transition-state theory on rev-vdW-DF2 on r2SCAN+rVV10 geometries gives one H2O molecule in densified amorphous SiO2 (remark: not checked against measurements; the glass is a bond-switching model; uncertain by an order of magnitude or more; a real film may be far more permeable; in some cells a lower path may be missing) a log10 of the permeability in mol/(m s Pa) (dilute gas, 200 °C, median over 5 cells) of -26.1, a log10 of the permeability in mol/(m s Pa) (dilute gas, 400 °C, median over 5 cells) of -23.0 and a log10 of the permeability in mol/(m s Pa) (dilute gas, 900 °C, median over 5 cells) of -19.8.